DFT results

Fe7Ru intermetallic (space group No. 187), at 16 GPa; SCAN; density of states within about 0.2 eV of the Fermi energy 0.980 states/eV per atom
ordered Sn0.5Ge0.5Te (space group No. 123), ε_biax = +3% in the (001) plane; GGA-PBE; energy relative to the unstrained structure 18.85 meV per atom; avg. in-plane stress (+ = tension) 3.194 GPa